Calculated properties

Compound & Space group & Method & Bulk modulus [GPa] \\
\hline
cubic Nb6GeSb & Pm-3 & r2SCAN & 182 \\
orthorhombic Cs2Te2S & Pnma & r2SCAN+rVV10 & 15 \\
rhombohedral CuLiO2 & R-3m & r2SCAN+U & 135 \\
trigonal Mg5Te4Se & P3m1 & r2SCAN+rVV10 & 40 \\
Sc3HfTiN5 & R3m & r2SCAN & 238 \\
MgSc4Te4Se & R3m & r2SCAN+rVV10 & 67 \\
hexagonal Nb2ZrC3 & P63/mmc & r2SCAN & 276 \\
rhombohedral Bi2SnSb2 & R-3m & r2SCAN+rVV10 & 57 \\
LiAsSe2 & R-3m & r2SCAN+rVV10 & 50 \\
CaMg2P2 & P-3m1 & r2SCAN & 61 \\
Pt2MoO4 & C2/c & r2SCAN & 134 \\
BiGeTe3 & R-3 & r2SCAN+rVV10 & 24 \\
trigonal In5O2 & P-3m1 & r2SCAN & 56 \\
cubic SnRu3Sc4 & Im-3m & PBEsol & 139 \\
CaY7Bi2Se6 & Fm-3m & r2SCAN+rVV10 & 73 \\
NaCu3O2 & R-3m & r2SCAN+U & 74 \\